First-principles data

clean (111) facet of bixbyite-structured In$_2$O$_3$, surface In atom (bonded to 5 O, and to Cl of the adsorbate; 1.1 Å below the adsorbate-free surface's top heavy atom; one of 3 alike) beside reacted HfCl4 (split into Cl3Hf (on In and O) and Cl (on In)), at a coverage of 0.56/nm² by PBEsol ΔSCF on r2SCAN+rVV10 geometries (remark: its lab check passed, but had no case like this; other products may be lower) => XPS chemical shift of In 3d5/2 from the substrate component 0.43 eV